DFT results

Formula & System & Method & Remark & Minimum Co–Si bond length [Å] & Longest Co–Si bond [Å] & Bond length between surface Co and adsorbate S [Å] \\
\hline
bare CoSi2(111), ending in a Si-Co-Si trilayer & surface Co atom (bonded to 7 Si, and to S of the adsorbate; 0.7 Å below the adsorbate-free surface's top heavy atom) beside reacted COS (split into CO (on Co) and S (on Co and Si)), coverage 0.91 per nm² & r²SCAN+rVV10 & other products may be lower & 2.26 & 2.38 & 2.27 \\